DFT results

[SevenNet-0 (machine-learned potential)] YRhAgZn in F-43m: lowest optical phonon frequency at Γ (imaginary shown as negative) = 66.36 cm-1